Simulation summary

[Ru(C2H4NO2)3](aq) (octahedral, doublet, ligand bound by 3 amine N and 3 carboxyl O; ligand, in any protonation state: glycinate) was studied in ωB97M-V/SMD//B3LYP-D4 with no outer waters, where its min. Wiberg BO for Ru–O(carboxyl) equals 0.40, its Ru–O(ligand carboxyl) Wiberg bond order (max.) equals 0.46, its WBO_min(Ru–N_amine, ligand) equals 0.38 and its max. Wiberg bond order Ru···N (ligand amine) equals 0.41.